monoclinic HfO$_2$ [P2$_1$/c, no. 14], (Y$_{Hf}$–H$_{i}$) defect complex, charge +1, spin 1/2, about C1 symmetry, nucleus: O with 3 Hf at 2.04 to 2.16 Å, 2.71 Å from the atom with the most spin | HSE06 | isotropic ¹⁷O hyperfine coupling a: -12.6 MHz | axial ¹⁷O hyperfine coupling b (A∥ = a + 2b): -12.6 MHz | quadrupole coupling eQVzz/h of ¹⁷O: -1.41 MHz | field-gradient asymmetry η: 0.69 | net spin on the atom (in its Voronoi cell): 0.073 electrons | net s spin on the atom (in its PAW sphere): 0.002 electrons
TaN [Fm-3m, no. 225], free-standing [110] nanowire (d = 0.78 nm), 14 atoms per repeat, as Ta7N7 | PBEsol on rescaled r²SCAN geometries (remark: not checked against measurements) | excess energy over the bulk crystal (0 K): 0.779 eV/atom | excess energy per nominal surface area (0 K): 2.31 J/m²
Si2N2O [Cmc21], B on Si's site next to N on O's site, charge 0, spin 1, about C1 symmetry, nucleus: N with 1 B at 1.56 Å and 2 Si at 1.72 Å, 2.47 Å from the atom with the most spin | DD-PBE0 on HSE06 geometries | isotropic ¹⁴N hyperfine coupling a: 6.42 MHz | axial ¹⁴N hyperfine coupling b (A∥ = a + 2b): 2.25 MHz | quadrupole coupling eQVzz/h of ¹⁴N: -2.25 MHz | net spin on the atom (in its Voronoi cell): 0.079 electrons
InGaZnO$_4$ [P2/m, no. 10], (Sn$_{Ga}$–V$_{In}$) defect complex, with its cations ordered, on the In site with 6 O neighbours at a mean 2.19 Å, net spin 2 μB at charge +2 and 1 μB at charge +1 | HISS (remark: the same atoms are lower as another defect) | mass-weighted displacement ΔQ between the charge states (+2/+1): 3.15 amu^½ Å | largest displacement of an atom between the charge states (+2/+1): 0.21 Å
bare GaN(10-10), surface Ga atom (bonded to 3 N, and to O of the adsorbate; 0.1 Å below the adsorbate-free surface's top heavy atom) beside reacted AlMe2(OiPr) (split into C4H10AlO (on Ga and N) and CH3 (on Ga)), coverage 1.01 per nm² | HSE06 ΔSCF on r²SCAN+rVV10 geometries (remark: its lab check passed, but had no case like this; its calibration, in a metal, may not carry over; other products may be lower) | core-level Ga 2p3/2 binding energy (from the vacuum level of the adsorbate-free surface, calibrated to one measured line): 1121.86 eV
diamond cubic Si [Fd-3m, no. 227], (Pt$_{Si}$–Zn$_{Si}$) defect complex, charge -1, spin 1/2, about Cs symmetry, nucleus: Si with 3 Si at 2.33 to 2.35 Å and 1 Zn at 2.35 Å, 3.9 Å from the atom with the most spin | PBEsol on HSE06 geometries (remark: sensitive to the k-mesh; rough, as it's sensitive to the k-mesh; the isotropic part lacks core polarization) | isotropic ²⁹Si hyperfine coupling a: -20.4 MHz | axial ²⁹Si hyperfine coupling b (A∥ = a + 2b): -3.21 MHz
In$_2$O$_3$ in the amorphous phase, O atom (bonded to 4 In; to 3 In without the defect; 2.65 Å from the defect) at interstitial H (charge -1; as H on metal; nearest metals In at 1.8 Å, In at 2.0 Å, In at 2.9 Å, In at 3.1 Å and In at 3.1 Å) | LAK on r²SCAN geometries (remark: such values missed their lab check; a learned potential made the glass; usually not the lowest form at this charge; includes a lasting rearrangement of the glass) | quadrupole coupling C_Q of ¹⁷O: 1.90 MHz
H2 adsorbed on Ir(111) precovered with 2.5 (Cp) per nm², 1.61 nm² cell | optB88-vdW//rev-vdW-DF2 (remark: the same calculation in rev-vdW-DF2 missed its lab check on clean surfaces; the clean surface's cell may differ in width) | change in adsorption energy from the clean surface (positive if weaker): -0.08 eV
amorphous In-Ga mixed oxide with a molar In-to-Ga ratio of 3:1, In atom (bonded to 6 O; 3.72 Å from the defect) at an O vacancy (charge 0; the missing O was bonded to 4 In; nearest metals In at 1.7 Å, In at 2.2 Å, In at 2.4 Å, In at 2.8 Å and In at 3.3 Å) | HSE06 on r²SCAN geometries (remark: such values missed their lab check, which had only other elements; a learned potential made the glass; it may ionize in a larger cell) | quadrupole coupling C_Q of ¹¹⁵In: -221 MHz
amorphous Al$_2$O$_3$ with a surface fluorine density of 7.2 nm⁻², C atom (bonded to 2 H, C and Ga; one of 2 alike) of intact adsorbed GaEt3, coverage 0.90 per nm² | r²SCAN ΔSCF on r²SCAN+rVV10 geometries (remark: not checked against measurements; one small patch, and a learned potential made the glass; the surface is metastable, as it has a lower form; a bond of the surface opens) | core-level C 1s binding-energy shift (relative to C bonded to 2 H, C and Ga in gaseous GaEt3): 0.39 eV | initial-state part of the C 1s shift (relative to C bonded to 2 H, C and Ga in gaseous GaEt3): 1.24 eV | final-state (screening) part of the C 1s shift (relative to C bonded to 2 H, C and Ga in gaseous GaEt3): -0.85 eV
the reaction Ni(CH2CHCH2)(Cp)* → Ni(CH2CHCH2)* + (Cp)* on Ni-terminated δ-Ni2Si(100) (axes b < a < c) precovered with 3.8 Cl per nm², 1.05 nm² cell | r²SCAN+rVV10//rev-vdW-DF2 (remark: the same calculation in rev-vdW-DF2 missed its lab check on clean surfaces' barriers; the layer rearranges into a higher form than its reference, and a lower one may exist; close to its periodic image, so may depend on the cell's size; DFT didn't follow the whole path) | activation barrier from the adsorbed reactant: 0.53 eV | energy of the transition state relative to the gas-phase reactant: -2.20 eV | energy of the transition state less that on the clean surface, both relative to the gas: 1.10 eV
the reaction Hf(N(CH3)2)3(NH2)* → Hf(HN(CH3)2)(N(CH3)2)2(NH)* on Hf/N-terminated HfN(100) | RPBE//rev-vdW-DF2 (remark: this method puts whole depositions too far uphill) | reaction energy (each species adsorbed separately): 0.35 eV
aqueous oxidation of the Si-As bond of SiH2(OH)-AsH2 (a cluster model of arsenic-doped silicon) by H2O2 with HF, 3 further explicit waters, etchant at 1 mol/L, its parts already together, an alternative to the lowest path found, multistep oxidation | PBE0-D3(BJ)/SMD//B3LYP-D4 (remark: this method missed its lab check) | Gibbs energy barrier at 25 °C (largest rise from the reactants or any minimum reached first): 71.5 kJ/mol
HI* → H* + I* on CH$_2$CHCH$_2$-precovered Rh(111) (3.0 CH$_2$CHCH$_2$/nm²), 1.01 nm² cell | optB88-vdW//rev-vdW-DF2 (remark: the same calculation in rev-vdW-DF2 missed its lab check on clean surfaces' barriers; any barrier to entering the layer is left out; the saddle is mainly another motion than the bond's breaking) | energy of the transition state relative to the gas-phase reactant: -0.55 eV
the reaction Mo(C6H6)(CO)3* → Mo(CO)3* + C6H6* on Mo(110) precovered with 9.1 CO per nm², 1.75 nm² cell | RPBE//rev-vdW-DF2 (remark: only an estimate, as no saddle converged; the clean surface's value is doubtful) | energy of the transition state less that on the clean surface, both relative to the gas: 6.59 eV
zirconium-doped rutile GeO$_2$ (P42/mnm), 2.08% Ge-site substitution, 7.5×10²⁰ cm⁻³, periodic array of neutral dopants, at the undoped r2SCAN lattice, no spin-orbit coupling | TASK on r²SCAN geometries (remark: not checked against measurements) | mean energy of the lowest Zr d level in the conduction band (above the valence band edge): 5.12 eV | bottom of the lowest Zr d level in the conduction band (above the valence band edge): 5.04 eV | top of the lowest Zr d level in the conduction band (above the valence band edge): 5.21 eV | filling of the lowest Zr d level in the conduction band: 0.0 % | share on Zr of the lowest Zr d level in the conduction band: 64 %